DFT results

W3MoRh2 (space group #42) was studied in HSE06 hybrid DFT, where its density of states within about 0.2 eV of the Fermi level equals 0.680 states/eV per atom.